COOH adsorbed on Mo(321) precovered with 1.8 acac per nm², 1.67 nm² cell, acac: acetylacetonate by rev-vdW-DF2 (remark: the layer has a lower arrangement that the search missed) => net Bader charge of the adsorbate -0.91 e, change in work function due to adsorption 0.09 eV, highest unscaled harmonic adsorbate frequency ω_max 3519 cm-1
GaN (gallium mononitride), Ca-for-Ga substitution paired with a Fe-for-Ga substitution, charge 0, spin 2, about Cs symmetry, nucleus: Ga with 4 N at 1.94 to 1.97 Å, 3.16 Å from the atom with the most spin, mean of 2 alike by r2SCAN on HSE06 geometries (remark: the isotropic part lacks core polarization; in a test radical the isotropic part was over 25% off the all-electron value) => Fermi contact term for ⁶⁹Ga 10.8 MHz, b(⁶⁹Ga) (axial hf term, A∥ = a + 2b) 1.20 MHz
3R-moly disulfide, Fe-for-Mo substitution by DD-RSH-CAM (remark: less sure for a partly filled d or f shell; a charge may not be stable; this method missed its lab check) => (2−/3−) CTL below the CBM 0.12 eV
the aqueous cleavage of the Si-Br bond of Si(SiH3)3-Br (a cluster model of silicon after a halogen's etch) by acid hydrolysis with H3O⁺, 3 further explicit waters, etchant at 1 mol/L, associative path by PBE0-D3(BJ)/SMD//B3LYP-D4 (remark: this method missed its lab check; the change with temperature is unreliable; rough, as its top isn't a saddle; probably too high, as the hydronium must stay beside the bond) => log10 of the Eyring rate constant per bond (s⁻¹) at 80 °C and 1 M etchant -1.8, log10 of the Eyring rate constant per bond (s⁻¹) at 160 °C and 1 M etchant -1.0
Y- and H-doped o-HfO2 (Pca2₁), Y on 3.12% of cation sites and H on 1.56% of anion sites, stress-free, one quasi-random Hf31YO63H cell, single domain, axis 1 the long one and 3 along the polarization as counted from fluorite by r2SCAN+rVV10 (remark: not checked against measurements) => stiffness matrix element C44 97 GPa, stiffness matrix element C55 96 GPa, stiffness matrix element C66 137 GPa
a (001) superlattice of perovskite SrTiO3 and SrHfO3, 2 and 2 cation planes in turn, stress-free, space group Pmc21, pseudocubic axes a ≤ b, single domain at 0 K and fixed strain by LDA (remark: the same calculation in r2SCAN+rVV10 missed its lab check; the cell is polar, so this may be a frozen ferroelectric's response; omits the quantum motion that keeps real SrTiO3 non-polar) => min. principal dielectric constant (static) 33.4, intermediate principal static dielectric constant 40.7, static relative permittivity εr (maximum principal value) 45.9
polar orthorhombic (Pca21) ZrO2 with Be on 3.12% of the cation sites and compensating vacancies on 1.56% of the O sites, (001) film at 0% biaxial strain, one quasi-random Zr31BeO63 cell, lowest unconstrained path found for polarization reversal in 32 formula units by r2SCAN+rVV10 => volume per cation site (TS) 34.05 Å³, computed Eg (at the transition state) 4.4 eV
ZnTe (zinc telluride), Pb-for-Zn substitution by r2SCAN+rVV10 with HSE06 band edges (remark: spin-orbit coupling matters here, and is left out; a charge may not be stable) => (2+/+) CTL above the VBM 0.10 eV, (2+/+) CTL below the CBM 2.22 eV
CoCp(CO)2 adsorbed on bare GaAs(110), coverage 0.74 per nm², intact by RPBE-D3//r2SCAN+rVV10 (remark: the same calculation in r2SCAN+rVV10 missed its lab check) => adsorption energy (negative if bound) -0.61 eV
glassy Ga2O3, reaction Ga-O + H2 → Ga-H + H-O of one molecule with one Ga-O bond, at one 1.78 Å bond picked for a low transition state and for a low product, with the attacked Ga bonded to 4 O, and the leaving O to 2 Ga at an angle of 140° to the bond by r2SCAN+rVV10 (remark: barely checked against measurements; a learned potential made the glass; probably about 0.2 eV too low, to judge by coupled cluster on molecules; the search is unsure in glasses with a metal; reducing the cations instead may be far more favourable; the attacked bond doesn't fully break) => barrier height ΔE‡ relative to the infinitely separated molecule and glass 0.57 eV, ΔE‡ relative to the molecule's lowest minimum beside the bond 0.35 eV
bimolecular oxidative-addition reaction between Ir(CH2CHCH2)(CO)3(g) and CH3CH2I(g) producing Ir(CH2CHCH2)(C2H5)I(CO)3(g) by transition-state theory with Eckart tunneling on PW6B95-D3(BJ)//ωB97X-D3(BJ) (remark: the same calculation in ωB97M-V missed its lab check on rates; may be far slower at low pressure; backside and radical paths weren't searched) => log₁₀[k∞(100 °C)/(cm³ molec⁻¹ s⁻¹)] -37.3, log₁₀[k∞(200 °C)/(cm³ molec⁻¹ s⁻¹)] -32.6, log₁₀[k∞(300 °C)/(cm³ molec⁻¹ s⁻¹)] -29.5, log₁₀[k∞(400 °C)/(cm³ molec⁻¹ s⁻¹)] -27.3
bilayer of GaSe-type GaInS2 (S-In-Ga-S from the bottom) on GaSe in AbbA BaaB stacking, sites lettered from the bottom, anions in capitals, strained to a common lattice by rev-vdW-DF2 (remark: not checked against measurements) => change in electrostatic potential from the bottom vacuum to the top vacuum 224.9 mV, rigid-layer shear (C) mode frequency 13.3 cm-1, rigid-layer breathing mode frequency 27.2 cm-1
galena (lead monosulfide), Ir-for-Pb substitution by HSE06 => nearest-neighbor Ir-S distance (charge state +1) 2.41 Å, Ir dopant offset from the lattice site at q = +1 0.01 Å
m-HfO2(-111) fluorinated to 18.3 F per nm², reaction Hf* + F* + Sn(acac)2(g) → Hf(acac)* + SnF(acac)(g) at a top Hf atom (originally bonded to 6 F; already out on the surface, 6.3 Å from its lattice site), in a rebuilt form of the surface, 1.31 nm² cell by HSE06-D3(BJ)//r2SCAN+rVV10 (remark: not checked against measurements; the surface has many rebuilt forms, and lower ones may exist; the surface is metastable, as it has a lower form) => ΔE of ligand uptake -1.30 eV
bare Ta(110), ordered monolayer of the alcohol C12H26O (R-OH → RO* + ½ H2, R = dodecyl) by r2SCAN+rVV10 on rev-vdW-DF2 geometries (remark: this kind of calculation missed its lab check) => grafting density giving the lowest per-molecule energy (of 3.72, 4.35 and 5.21) 3.72 molecules/nm²
tetragonal Zn2SnO4 (dizinc stannate) [P4122], B in an interstitial position, in the growth that favours it most, with chemical potentials relative to the elements of -2.44 eV for B by r2SCAN with HSE06 band edges (remark: a lower state may be missing; not checked against measurements) => charge-state +3 formation energy (EF at the VB maximum) -5.06 eV, formation energy with the Fermi level at midgap -0.15 eV
N vacancy with 2 H atoms added near the interface between Si3N4 and Si(001), 2.1 Å into the amorphous Si3N4 from interface 1 by r2SCAN (remark: one site in one model; one charge is only metastable; includes a wider rearrangement of the stack; the defect moves or rebonds away from this site; the same calculation in HSE06 missed its lab check) => +3/-1 CTL with respect to the VBM of Si -0.17 eV, 0/-1 CTL with respect to the VBM of Si -0.85 eV
4H-SiC [P63mc], Cl on C's site next to interstitial H, on the quasi-cubic site of C, net spin 0 μB at charge +2 and 1 μB at charge +1 by DD-r2SCAN (remark: such values missed their lab check) => full width at half maximum of the emission band at 0 K for electron capture at charge +2 0.27 eV, PL FWHM (0 K, hole capture, initial charge +1) 0.48 eV
reaction MoH2Cp2* → MoH2(Cp)* + (Cp)* on Si-terminated tetragonal MoSi2(112) precovered with 3.6 N(CH3)2 per nm², 1.65 nm² cell by optB88-vdW//rev-vdW-DF2 (remark: the same calculation in rev-vdW-DF2 missed its lab check on clean surfaces' barriers; a lower path may have been missed; DFT didn't follow the whole path) => activation energy from the adsorbed reactant 1.70 eV, transition-state energy referenced to the vapor-phase reactant 1.01 eV
single Ga atom on suspended single-layer InSe with one V_Se in the top face, where it lands from above, in a periodic sheet of 63 atoms by r2SCAN+rVV10 => top filled electronic level, measured from the vacuum level on the side where the atom sits -4.81 eV, absolute LUMO level on the vacuum scale, atom side -4.34 eV
(110) face of bare tungsten, ordered monolayer of the carboxylic acid C8H8O2 (R-COOH → RCOO* + ½ H2, R = benzyl) by rev-vdW-DF2 (remark: not checked against measurements; a small difference, which magnifies errors; at one density or more, a carboxylate has bent over, and binds through its carbon too) => energy change per molecule added on taking the packing density from 4.04 to 4.72 per nm² (negative if energy is released) -2.9 eV
rearranged form of bare β-Si3N4(0001), one impact of a neutral 25 eV C atom, incident along the normal, on a line that passes 1.78 Å from N 0.8 Å below the top and 0.46 Å from Si 1.9 Å below the top, slab at 0 K by RPBE on r2SCAN geometries (remark: not checked against measurements; one trajectory, not a mean) => ΔE_final of the relaxed C-holding slab and everything that left it, at rest, relative to the untouched slab plus free C -5.74 eV
cubic BAs (boron monoarsenide) [F-43m], under a constant hydrostatic tension of 2 GPa, in tension along [100], other stresses relaxed, stress and strain counted from the hydrostatic state by r2SCAN => transverse strain ε_[010] under an applied tensile strain of 1% -0.2 %, transverse strain ε_[010] under an applied tensile strain of 2.5% -0.4 %, transverse strain ε_[010] under an applied tensile strain of 5% -0.7 %, transverse strain ε_[010] under an applied tensile strain of 7.5% -0.9 %, transverse strain ε_[010] under an applied tensile strain of 10% -1.1 %, transverse strain ε_[010] under an applied tensile strain of 12.5% -1.2 %
single Au adatom on Rh(111) with both in-plane lattice constants reduced by 3% by RPBE (remark: not checked against measurements) => adatom migration barrier for hopping in the most favourable direction 0.097 eV